{"formula": "h-BN", "sg": "P63/mmc", "case": "+1% uniaxial strain along [0001]", "xc": "LDA", "remark": "doubtful", "orientationally averaged effective hole mass (harmonic average) [m_0]": 0.940}
{"formula": "MnFe6Pt", "sg": "P4/mmm, No. 123", "case": "uniaxial strain ε = -1% along [110]", "xc": "PET-OMat-S (machine-learned potential)", "volume [A^3/atom]": 12.2}
{"formula": "Sr2NiAsO6", "sg": "Fm-3m", "xc": "r2SCAN", "total magnetic moment per atom [μB/atom]": 0.00}
{"formula": "hexagonal perovskite CsMgCl3", "case": "uniaxial strain ε = -0.75% along [0001]", "xc": "PET-MAD-S 1.6 (machine-learned potential)", "volume [A^3/atom]": 28.4}